Simulation summary

In2YCsI4Br2 [P1, #1], [001] axis strained by +2%, remaining dimensions unchanged by evGW0@r²SCAN -> calculated smallest direct gap 4.277 eV
IrCuK2H6 [P-3m1, #164] by HSE06 hybrid DFT (remark: without LO-TO splitting) -> highest-frequency Γ mode without LO–TO splitting 2008 cm⁻¹